[CHGNet 0.3.0 (machine-learned potential)] NiCo2S4 in Fd-3m, +1.5% biaxial strain in the (001) plane, other dimensions held: strain energy Es = 3.976 meV atom⁻¹, average in-plane normal stress (+ tensile, − compressive) = 2.794 GPa
[LDA] chalcopyrite CuTlSe2, ε_biax = -2.25% in the (110) plane: strain energy Es = 7.945 meV atom⁻¹, average in-plane normal stress (+ tensile, − compressive) = -2.296 GPa
[PET-OMat-S (machine-learned potential)] TiMo3N4 in P-6m2, hexagonal, ε_biax = -0.75% in the (0001) plane: strain energy Es = 2.344 meV atom⁻¹, average in-plane normal stress (+ tensile, − compressive) = -5.106 GPa
[GGA-PBEsol] La2TaSbO8 in Cm, +2% biaxial strain in the (010) plane: strain energy Es = 7.243 meV atom⁻¹, average in-plane normal stress (+ tensile, − compressive) = 4.202 GPa
[LDA] Zn2SeTe in P3m1, trigonal, +1.5% biaxial strain in (11-20), no Poisson relaxation: strain energy Es = 4.865 meV atom⁻¹, average in-plane normal stress (+ tensile, − compressive) = 2.044 GPa
[GGA-PBE] YSc2InN4 in Pmm2, orthorhombic, ε_biax = +0.8% in the (001) plane: strain energy Es = 1.694 meV atom⁻¹, average in-plane normal stress (+ tensile, − compressive) = 3.030 GPa
[SevenNet-l3i5 (machine-learned potential)] PdAu in R-3m, rhombohedral, ε_biax = +1.5% in the (0001) plane: strain energy Es = 4.498 meV atom⁻¹, average in-plane normal stress (+ tensile, − compressive) = 2.797 GPa
[MACE-MPA-0 (machine-learned potential)] spinel MnRh2O4, applied [001]–[110] shear of +4.5%: strain energy Es = 3.735 meV atom⁻¹, shearing stress = 2.224 GPa